Computed values

InTe3 (R3m) by PET-OMat-S (machine-learned potential) -> volume 31.7 Å³ per atom
Fe2Co2PdPtMnNi (R3m), under 12 GPa by PBE -> volume 11.8 Å³ per atom
Mg2CdZnO4 (P4mm) by PBE -> volume 11.0 Å³ per atom
ScTiO3 (R-3c) by LDA -> volume 10.3 Å³ per atom